Computed values

Formula; Space group; System; Theory; Remark; Result
GaS (gallium sulfide); P3̄c1, No. 165; -; rev-vdW-DF2; -; "barrier to sliding 0.31 meV/Å²; barrier to sliding, at the harder gap if there are two 0.31 meV/Å²"
AsSeF; Pmn2₁, No. 31; -; r2SCAN+rVV10; -; volume 23.1 Å³ per atom
Li₂TlCa₄InO₈; Cmmm, No. 65; -; r2SCAN+rVV10; -; "density 5.10 g/cm³; energy above competing phases 27 meV/atom; cohesive energy 4.94 eV/atom"
Rb-In compound RbIn₃₁; I4/mmm, No. 139; -; GGA-PBEsol; -; net magnetic moment 0.00 μB per atom
Fe3Se7; C2/c; -; HSE; -; calculated band gap 0.61 eV
Zr15WO9N16; R3; (40-41) surface; r²SCAN; -; surface energy 1.32 J/m²
KLiO (potassium lithium oxide); P4/nmm, No. 129; wavelength: 193, thickness: 1000, diameter: 30, bias: 2, gap: HSE06, bands: semilocal; HSE06, without spin-orbit coupling; -; calculated band gap in the photodiode 4.49 eV
WAl₂C₃ (tungsten aluminum carbide); Cmc2₁, No. 36; -; r²SCAN; -; formation energy 0.06 eV per atom
MgHfW₃O₁₂ (magnesium hafnium tungsten oxide); P2₁3, No. 198; -; r²SCAN; -; "shear modulus 23 GPa; Young's modulus 58 GPa"
Cs2Ag3Cu3Ge8Si6S24; R3; -; r2SCAN+rVV10; -; "shear modulus 14 GPa; Young's modulus 37 GPa"
Y₂AlO₄Cl; Pbcm, No. 57; -; r2SCAN+rVV10; -; bulk modulus 124 GPa
Mn-Ga-Al compound MnGaAl₂; I4/mmm, No. 139; (110) surface plane; r²SCAN; -; surface energy 1.13 J/m²
Na₃SeF; Pm3̄m, No. 221; -; HSE; -; formation energy -1.80 eV per atom
K₄Mo₁₄N₂₁ (potassium molybdenum nitride); P6̄, No. 174; -; r²SCAN; -; formation energy -0.52 eV per atom
LiLa₃Mg₂Ag₃As₆; P1, No. 1; -; r²SCAN; -; volume 23.6 Å³ per atom
AlGe3Te5; P3m1; no spin; r2SCAN+rVV10; -; volume 27.4 Å³ per atom
LiMgZn₁₂AlGeF₃₂; P1, No. 1; -; HSE; -; calculated band gap with spin-orbit coupling 4.93 eV
YV₇S₁₄ (yttrium vanadium sulfide); P3̄, No. 147; -; r²SCAN; -; volume 19.9 Å³ per atom
Mg₂Ga₃S₆ (magnesium gallium sulfide); P1, No. 1; -; HSE; -; "calculated least direct gap 3.80 eV; calculated band gap with spin-orbit coupling 3.72 eV; density 2.89 g/cm³; energy above competing phases 59 meV/atom"
Co₂Ge₃SbO₁₂; Cmm2, No. 35; -; r2SCAN+U; -; bulk modulus 235 GPa
MgHf₄MoN₆ (magnesium hafnium molybdenum nitride); C2/m, No. 12; -; r²SCAN; the magnetic order is undecided; net magnetic moment 0.01 μB per atom
Ba3Rh4Zn4; I-43m; -; r²SCAN; -; bulk modulus 72 GPa
Rh₂Ga₃As₄ (rhodium gallium arsenide); P4̄m2, No. 115; -; r2SCAN+rVV10; the magnetic order is undecided; "largest atomic moment 0.28 μB; magnetisation 0.04 T; size of the spin polarisation at Fermi level 11 %; lead of parallel spins over the best other order 0.0 meV per magnetic atom"
Zr₁₆Al₄C₁₃S₇(0001); P3m1, No. 156; -; r²SCAN; -; surface energy 0.04 J/m²
MnCoGe; Pnma; (112) surface; r²SCAN; -; work function 4.49 eV
LiBa₂AgSe₂F₂; P4̄m2, No. 115; -; HSE; -; net magnetic moment 0.00 μB per atom
ScWO₄Cl; P4/nmm, No. 129; -; GW (G0W0@r2SCAN); -; calculated band gap 6.30 eV
ScIn3(PO4)4; P-4m2; -; r²SCAN; -; calculated band gap 4.37 eV
Ca₄Lu₂O₇ (calcium lutetium oxide); P1̄, No. 2; -; r²SCAN; -; "density 5.56 g/cm³; energy above competing phases 67 meV/atom; cohesive energy 6.24 eV/atom"
KLiBaCaH6; F-43m; -; r²SCAN; -; volume 15.0 Å³ per atom
Tl₆WO₁₂ (thallium tungsten oxide); R3̄, No. 148; -; HSE; -; calculated least direct gap 1.36 eV
Ti7CuAl4; Pm; (311) surface; r²SCAN; -; surface energy 1.80 J/m²